DFT results

With r2SCAN meta-GGA, we obtain for diffusion of the pair of substitutional Zn and a vacancy on Al sites along the Σ5 (210)[001] symmetric tilt grain boundary in L12 Al3Sc (remark: not checked against measurements) a defect formation energy at the boundary minus that of the same defect in bulk Al₃Sc of -1.18 eV.